Computed values

Within r2SCAN meta-GGA, IrPdSi (F-43m, cubic) is found to have a density of 12.18 g/cm3, an energy relative to competing phases of 16 meV per atom, a cohesive energy per atom of 5.93 eV per atom and a N(EF) of 0.34 per eV per atom. CdHfO₃·H₂O (Amm2, orthorhombic) was studied in r²SCAN+rVV10, where its density equals 6.75 g/cm3 and its cohesive energy per atom equals 5.12 eV per atom. CsSc₃Sb₂Te₂ (R-3m, rhombohedral) was studied in r²SCAN+rVV10, where its density equals 5.31 g/cm3, its cohesive energy per atom equals 4.30 eV per atom and its N(EF) equals 0.124 per eV per atom. Within r2SCAN meta-GGA, SrNbO3 (I4/mcm) is found to have a density of 5.79 g/cm3, an energy relative to competing phases of 1 meV per atom, a cohesive energy per atom of 6.44 eV per atom and a N(EF) of 0.25 per eV per atom. Within r²SCAN+rVV10, MnZr₃Se₇ (P-3, trigonal) is found to have a density of 5.44 g/cm3, an energy relative to competing phases of 16 meV per atom and a cohesive energy per atom of 5.10 eV per atom. Within r2SCAN meta-GGA, Mg₄W₁₃Ru₁₂ (I-43m, cubic) (no spin) is found to have a density of 13.81 g/cm3, a cohesive energy per atom of 6.32 eV per atom and a N(EF) of 0.743 per eV per atom. scandium nitride (P6₃/mmc, hexagonal) was studied in r2SCAN meta-GGA, where its density equals 4.29 g/cm3 and its cohesive energy per atom equals 6.46 eV per atom. In the lab, ScN (cubic, Fm-3m) shows a density of 4.21 g/cm³ (theoretical density). In the lab, ScN (rock-salt, Fm-3m) shows a cohesive energy of 6.7 eV per atom. La2BeGeO6 (R-3) was studied in r2SCAN meta-GGA, where its density equals 7.07 g/cm3, its energy relative to competing phases equals 152 meV per atom and its cohesive energy per atom equals 6.21 eV per atom. Within r²SCAN+rVV10, trichlorosulfonium tetrachloroaluminate (Pc, monoclinic) is found to have a density of 2.09 g/cm3, an energy relative to competing phases of -35 meV per atom and a cohesive energy per atom of 2.81 eV per atom. Within r2SCAN meta-GGA, LaRhSn (P-62m) is found to have a density of 8.66 g/cm3, an energy relative to competing phases of -56 meV per atom, a cohesive energy per atom of 5.15 eV per atom and a N(EF) of 0.83 per eV per atom. Within r²SCAN+rVV10, NaSc₁₂Zr₉S₂₄ (P-62m, hexagonal) is found to have a density of 4.09 g/cm3, an energy relative to competing phases of 107 meV per atom, a cohesive energy per atom of 5.88 eV per atom and a N(EF) of 0.44 per eV per atom. Y₃Ge₂Te (Pmmn, orthorhombic) was studied in r2SCAN meta-GGA, where its density equals 5.98 g/cm3, its energy relative to competing phases equals 96 meV per atom, its cohesive energy per atom equals 4.91 eV per atom and its N(EF) equals 0.41 per eV per atom. YHf2GaN (Cmcm) was studied in r2SCAN meta-GGA, where its density equals 9.89 g/cm3, its cohesive energy per atom equals 5.91 eV per atom and its N(EF) equals 0.552 per eV per atom. OsPt₃ (R-3m, rhombohedral) was studied in r2SCAN meta-GGA, where its density equals 21.54 g/cm3, its cohesive energy per atom equals 6.23 eV per atom and its N(EF) equals 1.139 per eV per atom. Within r²SCAN+rVV10, Sr4Th8Sn3Bi4Sb5 (P3m1) is found to have a density of 8.02 g/cm3, an energy relative to competing phases of 15 meV per atom, a cohesive energy per atom of 4.88 eV per atom and a N(EF) of 0.21 per eV per atom. Within r²SCAN+rVV10, Ra₅PS₃ (Cm, monoclinic) is found to have a density of 5.72 g/cm3, an energy relative to competing phases of 62 meV per atom, a cohesive energy per atom of 4.12 eV per atom and a N(EF) of 0.21 per eV per atom. Within r2SCAN meta-GGA, Y₂₆Ni₅Co₉Si₁₃I₂₅ (R3, rhombohedral) is found to have a density of 5.09 g/cm3, an energy relative to competing phases of 32 meV per atom, a cohesive energy per atom of 4.53 eV per atom and a N(EF) of 0.32 per eV per atom. Within r2SCAN meta-GGA, CoGa₅O₉ (C2/m, monoclinic) is found to have a density of 5.96 g/cm3, an energy relative to competing phases of 22 meV per atom and a cohesive energy per atom of 4.90 eV per atom. Sr₄NiWO₈ (Cmmm, orthorhombic) was studied in r2SCAN meta-GGA, where its density equals 6.19 g/cm3 and its cohesive energy per atom equals 5.76 eV per atom. Within r2SCAN meta-GGA, MgAu2O4 (C2/c) is found to have a density of 9.60 g/cm3, an energy relative to competing phases of -16 meV per atom and a cohesive energy per atom of 3.78 eV per atom. Ni₄CuZnSi₇ (Imma, orthorhombic) was studied in r2SCAN meta-GGA, where its density equals 5.64 g/cm3, its energy relative to competing phases equals 127 meV per atom, its cohesive energy per atom equals 4.57 eV per atom and its N(EF) equals 0.26 per eV per atom. strontium hexafluorotitanate (Fm-3m, cubic) was studied in r2SCAN meta-GGA, where its density equals 2.63 g/cm3, its energy relative to competing phases equals 14 meV per atom and its cohesive energy per atom equals 5.36 eV per atom. Within r²SCAN+rVV10, SrIn₂Ta₂O₇ (I4/mmm, tetragonal) is found to have a density of 6.52 g/cm3, a cohesive energy per atom of 6.27 eV per atom and a N(EF) of 0.059 per eV per atom. V4P3S (P63/mmc) (no spin) was studied in r2SCAN meta-GGA, where its density equals 5.16 g/cm3, its cohesive energy per atom equals 4.90 eV per atom and its N(EF) equals 0.528 per eV per atom. RbNi₂GeO₃(AsO₄) (R-3, rhombohedral) was studied in r²SCAN+U+rVV10, where its density equals 5.00 g/cm3 and its energy relative to competing phases equals 23 meV per atom. BeSi₁₂N₁₆ (P1, triclinic) was studied in r2SCAN meta-GGA, where its density equals 3.22 g/cm3 and its cohesive energy per atom equals 5.83 eV per atom. Cs₂Ba₃Mo₃Re₂O₂₀ (I-4, tetragonal) was studied in r2SCAN meta-GGA, where its density equals 4.93 g/cm3, its energy relative to competing phases equals 27 meV per atom and its cohesive energy per atom equals 5.66 eV per atom. CaBi₂O₄ (R-3m, rhombohedral) was studied in r²SCAN+U, where its density equals 6.61 g/cm3 and its energy relative to competing phases equals 90 meV per atom. Mg₉Zn₃GeSe₁₃ (R3, rhombohedral) was studied in r2SCAN meta-GGA, where its density equals 3.75 g/cm3, its energy relative to competing phases equals 51 meV per atom and its cohesive energy per atom equals 3.36 eV per atom. ordered Hg₀.₅Zn₀.₅Te (I-42d, tetragonal) was studied in r²SCAN+rVV10, where its density equals 6.92 g/cm3, its energy relative to competing phases equals 3 meV per atom and its cohesive energy per atom equals 2.18 eV per atom. cesium graphite (Cmmm, orthorhombic) was studied in r2SCAN meta-GGA, where its density equals 2.99 g/cm3, its energy relative to competing phases equals 11 meV per atom, its cohesive energy per atom equals 6.91 eV per atom and its N(EF) equals 0.25 per eV per atom. Mg₇Cd₅O₁₂ (P-3m1, trigonal) was studied in r2SCAN meta-GGA, where its density equals 5.89 g/cm3, its energy relative to competing phases equals 60 meV per atom and its cohesive energy per atom equals 4.34 eV per atom.